Crystal	Space group	Case	Functional	Remark	³³S A-tensor eigenvalue with the smallest absolute value [MHz]	³³S principal hyperfine coupling constant of intermediate magnitude [MHz]	³³S principal hyperfine coupling constant of largest magnitude [MHz]
C	Fd-3m	S on C's site, charge -1, spin 1/2, about C2v symmetry, nucleus: S with 4 C at 1.71 to 1.80 Å, part of the defect and with the most spin	HSE	probably depends on the cell's size; the isotropic part lacks core polarization	-4.78	-5.47	71.4